Computed values

DD-r²SCAN gives a Si-for-Al substitution adjacent to an O-site vacancy in theta-Al2O3 (C2/m) (most stable configuration of each charge state) (remark: the supercell may bias an open shell's anisotropy; not checked against measurements) a slope of the formation energy with tensile biaxial strain in the (001) plane (charge 0) of 74 meV/% and a slope of the formation energy with tensile strain under uniaxial stress along [100] (charge 0) of -38 meV/%. DD-r²SCAN predicts that a vanadium-for-Ga substitution in Ga1 In1 O4 Zn1 (P2/m) (ordered cation arrangement, most stable geometry at each charge q) (remark: the supercell may bias an open shell's anisotropy; not checked against measurements) has a slope of the formation energy with tensile biaxial strain in the (001) plane (charge 0) of -19 meV/% and a slope of the formation energy with tensile strain under uniaxial stress along [100] (charge 0) of 1 meV/%. DFT-r2SCAN gives a C-for-O substitution in α-quartz SiO2 (most stable configuration of each charge state) (remark: the supercell may bias an open shell's anisotropy; not checked against measurements) a slope of the formation energy with tensile biaxial strain in the (001) plane (charge 0) of -46 meV/%, a slope of the formation energy with tensile strain under uniaxial stress along [100] (charge 0, minimum over orientations) of -48 meV/% and a slope of the formation energy with tensile strain under uniaxial stress along [100] (charge 0, maximum over orientations) of -5 meV/%. DFT-HSE06 predicts that B on Si's site in beta-Si3N4 (P63/m) (in its lowest form at each charge) (remark: the supercell may bias an open shell's anisotropy; not checked against measurements) has a slope of the formation energy with tensile biaxial strain in the (001) plane (charge 0) of 97 meV/%, a slope of the formation energy with tensile strain under uniaxial stress along [100] (charge 0, minimum over orientations) of 18 meV/% and a slope of the formation energy with tensile strain under uniaxial stress along [100] (charge 0, maximum over orientations) of 35 meV/%. DFT-r2SCAN predicts that an Ir-for-In substitution in bixbyite In2O3 (Ia-3) (most stable configuration of each charge state) (remark: the supercell may bias an open shell's anisotropy; not checked against measurements) has a slope of the formation energy with tensile biaxial strain in the (001) plane (charge +2, Fermi level at the valence band top, minimum over orientations) of 6 meV/%, a slope of the formation energy with tensile biaxial strain in the (001) plane (charge +2, Fermi level at the valence band top, maximum over orientations) of 44 meV/%, a slope of the formation energy with tensile strain under uniaxial stress along [110] (charge +2, Fermi level at the valence band top, minimum over orientations) of -4 meV/% and a slope of the formation energy with tensile strain under uniaxial stress along [110] (charge +2, Fermi level at the valence band top, maximum over orientations) of 28 meV/%. DFT-HSE06 gives an Os-for-Mg substitution in Mg1 O1 (most stable configuration of each charge state) (remark: the supercell may bias an open shell's anisotropy; not checked against measurements) a slope of the formation energy with tensile biaxial strain in the (001) plane (charge +1, Fermi level at the valence band top, minimum over orientations) of -40 meV/%, a slope of the formation energy with tensile biaxial strain in the (001) plane (charge +1, Fermi level at the valence band top, maximum over orientations) of -18 meV/%, a slope of the formation energy with tensile strain under uniaxial stress along [110] (charge +1, Fermi level at the valence band top, minimum over orientations) of -19 meV/% and a slope of the formation energy with tensile strain under uniaxial stress along [110] (charge +1, Fermi level at the valence band top, maximum over orientations) of -8 meV/%. DFT-HSE06 predicts that interstitial N in β-Ga2O3 (C2/m) (in its lowest form at each charge) (remark: the supercell may bias an open shell's anisotropy; not checked against measurements) has a slope of the formation energy with tensile biaxial strain in the (001) plane (charge 0) of -159 meV/% and a slope of the formation energy with tensile strain under uniaxial stress along [100] (charge 0) of -12 meV/%. DD-r²SCAN predicts that a Ni-for-Hf substitution in m-HfO2 (most stable configuration of each charge state) (remark: the supercell may bias an open shell's anisotropy; not checked against measurements) has a slope of the formation energy with tensile biaxial strain in the (001) plane (charge -2, Fermi level at the valence band top) of -29 meV/% and a slope of the formation energy with tensile strain under uniaxial stress along [100] (charge -2, Fermi level at the valence band top) of -99 meV/%. DFT-HSE06 predicts that Zn on Si's site in Si2N2O (Cmc21) (in its lowest form at each charge) (remark: the supercell may bias an open shell's anisotropy; not checked against measurements) has a slope of the formation energy with tensile biaxial strain in the (001) plane (charge 0) of -129 meV/% and a slope of the formation energy with tensile strain under uniaxial stress along [100] (charge 0) of -79 meV/%. DFT-r2SCAN predicts that a F-for-O substitution adjacent to an O-site vacancy in m-ZrO2 (most stable configuration of each charge state) (remark: the supercell may bias an open shell's anisotropy; not checked against measurements) has a slope of the formation energy with tensile biaxial strain in the (001) plane (charge 0) of -33 meV/% and a slope of the formation energy with tensile strain under uniaxial stress along [100] (charge 0) of -4 meV/%. DFT-HSE06 predicts that a Ti-site vacancy in anatase (TiO2) (most stable configuration of each charge state) (remark: not checked against measurements) has a slope of the formation energy with tensile biaxial strain in the (001) plane (charge -4, Fermi level at the valence band top) of -394 meV/% and a slope of the formation energy with tensile strain under uniaxial stress along [100] (charge -4, Fermi level at the valence band top) of -157 meV/%. DFT-HSE06 predicts that La on Hf's site in HfSiO4 (I41/amd) (in its lowest form at each charge) (remark: the supercell may bias an open shell's anisotropy; not checked against measurements) has a slope of the formation energy with tensile biaxial strain in the (001) plane (charge 0) of -317 meV/%, a slope of the formation energy with tensile strain under uniaxial stress along [100] (charge 0, minimum over orientations) of -165 meV/% and a slope of the formation energy with tensile strain under uniaxial stress along [100] (charge 0, maximum over orientations) of -137 meV/%.